Calculated properties

HSE gives Al$_{2}$Ga$_{2}$Ba$_{2}$Se$_{5}$S$_{3}$ (P1) (remark: doubtful: it includes the strain energy of another functional's geometry) an energy of mixing from BaGaAlS4 and BaGaAlSe4 in the P4/nbm structure of 5.482 meV/atom.